compound & system & functional & remark & result \\
\hline
the aqueous cleavage of the Si-Si bond of SiF3-SiH(SiH3)2 (a cluster model of silicon) by OH⁻ & 3 further explicit waters, etchant at 1 mol/L, associative path & ωB97M-V/SMD//B3LYP-D4 & this method missed its lab check & Gibbs energy of the first intermediate relative to the separated reactants (adduct, 25 °C) -75.8 kJ/mol; Gibbs energy of the second transition state relative to the separated reactants (Si-Si breaks, 25 °C) -24.8 kJ/mol; Gibbs energy of the second intermediate relative to the separated reactants (with the bond broken and a new group on the center, 25 °C) -40.1 kJ/mol; Gibbs energy of the third intermediate relative to the separated reactants (with the bond broken and a new group on the center, 25 °C) -22.5 kJ/mol; Gibbs energy of the product complex relative to the separated reactants (25 °C) -173.9 kJ/mol \\
Ga–P bond cleavage in GaCl$_{2}$(H$_{2}$O)-PH$_{2}$ (a cluster model of GaP) by HBr in aqueous solution & 3 additional explicit water molecules, 1 M preassociated etchant, incoming ligand binds to the metal first & ωB97M-V/C-PCM//B3LYP-D4 & this method missed its lab check; includes the metal's uptake of water; the metal may hold too few waters & Gibbs energy of the first intermediate relative to the separated reactants (with the bond whole and no new group other than water on the metal, 25 °C) -18.3 kJ/mol \\
the aqueous cleavage of the Si-C bond of SiF3-CH2F (a cluster model of a low-k film, as made or after a plasma) by HF2⁻ & 3 further explicit waters, etchant at 1 mol/L, associative path & ωB97M-V/C-PCM//B3LYP-D4 & this method missed its lab check & Gibbs energy of the first intermediate relative to the separated reactants (adduct, 25 °C) -23.8 kJ/mol; Gibbs energy of the second transition state relative to the separated reactants (Si-F forms and H transfer, 25 °C) -0.5 kJ/mol; Gibbs energy of the second intermediate relative to the separated reactants (adduct, 25 °C) -5.8 kJ/mol; Gibbs energy of the third transition state relative to the separated reactants (Si-C breaks and 2 H transfers, 25 °C) 72.9 kJ/mol; Gibbs energy of the product complex relative to the separated reactants (25 °C) -160.6 kJ/mol \\
HF$_{2}$⁻ attack, with NH$_{4}$⁺ present, on the B-O bond of the BSG cluster B(OH)$_{2}$-OSi(OH)$_{3}$ in water & associative reaction path, 1 M etchant as a preformed complex, 3 added explicit waters & ωB97M-V/SMD//B3LYP-D4 & this method missed its lab check & Gibbs energy of the first intermediate relative to the separated reactants (adduct, 25 °C) 9.5 kJ/mol \\
Si–O bond cleavage by H2O in the tin silicate cluster Si(OH)$_{3}$-OSn(OH)$_{3}$ in aqueous solution & associative pathway in pure water, 3 extra explicit H2O & ωB97M-V/C-PCM//B3LYP-D4 & this method missed its lab check; includes the metal's uptake of water; the metal may hold too few waters; forms with a further bridge, which can be much lower, were left out & Gibbs energy of the first intermediate relative to the separated reactants (adduct, 25 °C) 13.3 kJ/mol; Gibbs energy of the second transition state relative to the separated reactants (H transfer, 25 °C) 14.7 kJ/mol; Gibbs energy of the second intermediate relative to the separated reactants (adduct, 25 °C) -4.4 kJ/mol; Gibbs energy of the third transition state relative to the separated reactants (Si-O breaks, 25 °C) 4.7 kJ/mol \\
aqueous-phase reaction of F⁻ with Si(OH)$_{3}$-SiH$_{2}$OH (Si cluster model) that breaks the Si-Si bond & 3 added explicit waters, c(etchant) = 1 mol/L, along the associative path & PBE0-D3(BJ)/SMD//B3LYP-D4 & this method missed its lab check & Gibbs energy of the first intermediate relative to the separated reactants (adduct, 25 °C) 22.4 kJ/mol; Gibbs energy of the third transition state relative to the separated reactants (H transfer, 25 °C) 29.7 kJ/mol \\
hydrolytic Si–N scission mediated by aqueous H$_{3}$PO$_{4}$ in a SiF$_{3}$-NHSiH$_{3}$ cluster representing silicon nitride & 3 added explicit waters, c(etchant) = 1 mol/L, along the associative path & PBE0-D3(BJ)/SMD//B3LYP-D4 & this method missed its lab check & Gibbs energy of the first intermediate relative to the separated reactants (adduct, 25 °C) -2.8 kJ/mol \\
the aqueous cleavage of the Ga-As bond of Ga(OH)2(H2O)-AsH2 (a cluster model of GaAs) by HF2⁻ & 3 further explicit waters, etchant at 1 mol/L, a path on which the metal first binds the new group & PBE0-D3(BJ)/SMD//B3LYP-D4 & this method missed its lab check; includes the metal's uptake of water; the metal may hold too few waters & Gibbs energy of the first intermediate relative to the separated reactants (with the bond whole and a new group other than water on the metal, 25 °C) -23.4 kJ/mol; Gibbs energy of the second intermediate relative to the separated reactants (with the bond whole and a new group other than water on the metal, 25 °C) 22.0 kJ/mol \\
the aqueous cleavage of the Ge-O bond of Ge(OH)3-OSiH3 (a cluster model of SiGe's oxide) by HF & 1 further explicit water, etchant at 1 mol/L, associative path & PBE0-D3(BJ)/SMD//B3LYP-D4 & this method missed its lab check; a structure keeps a stray imaginary mode & Gibbs energy of the first intermediate relative to the separated reactants (adduct, 25 °C) 12.1 kJ/mol \\
HF-induced splitting of Si(NH$_{2}$)$_{3}$-N(CH$_{3}$)SiH$_{3}$ (SiCN model cluster) at its Si–N bond with H$_{3}$O⁺ as co-reactant under aqueous conditions & associative reaction path, 1 M etchant as a preformed complex, 3 added explicit waters & PBE0-D3(BJ)/SMD//B3LYP-D4 & this method missed its lab check & Gibbs energy of the first intermediate relative to the separated reactants (adduct, 25 °C) -50.7 kJ/mol; Gibbs energy of the second transition state relative to the separated reactants (2 H transfers, 25 °C) -52.0 kJ/mol; Gibbs energy of the second intermediate relative to the separated reactants (adduct, 25 °C) -96.7 kJ/mol; Gibbs energy of the third transition state relative to the separated reactants (2 H transfers, 25 °C) -84.7 kJ/mol; Gibbs energy of the third intermediate relative to the separated reactants (adduct, 25 °C) -96.1 kJ/mol \\
the aqueous cleavage of the Hf-O bond of Hf(OH)3-OHf(OH)3 (a cluster model of HfO2) by HF2⁻ with NH4⁺ & 3 further explicit waters, etchant at 1 mol/L, its parts already together, a path on which the metal first binds the new group & ωB97M-V/SMD//B3LYP-D4 & this method missed its lab check; includes the metal's uptake of water; the metal may hold too few waters; forms with a further bridge, which can be much lower, were left out & Gibbs energy of the first intermediate relative to the separated reactants (with the bond whole and a new group other than water on the metal, 25 °C) -168.2 kJ/mol; Gibbs energy of the second transition state relative to the separated reactants (Hf-F forms, 25 °C) -126.0 kJ/mol; Gibbs energy of the second intermediate relative to the separated reactants (with the bond whole and a new group other than water on the metal, 25 °C) -183.1 kJ/mol; Gibbs energy of the third transition state relative to the separated reactants (Hf-O breaks, 25 °C) -130.5 kJ/mol; Gibbs energy of the product complex relative to the separated reactants (25 °C) -163.7 kJ/mol \\
Ga–As bond cleavage in Ga(OH)$_{2}$(H$_{2}$O)-AsH$_{2}$ (GaAs cluster model) by acetic acid in aqueous solution & plus 3 explicit H2O, etchant conc. 1 M, route beginning with attachment of the incoming group to the metal & ωB97M-V/SMD//B3LYP-D4 & this method missed its lab check; includes the metal's uptake of water; the metal may hold too few waters & Gibbs energy of the first intermediate relative to the separated reactants (with the bond whole and a new group other than water on the metal, 25 °C) -16.6 kJ/mol; Gibbs energy of the second transition state relative to the separated reactants (H transfer, 25 °C) 60.9 kJ/mol \\